DFT results

1. GaB2N3 in Imm2, (100) surface, 6.8 Å film: GGA-PBEsol surface energy 1.81 J/m2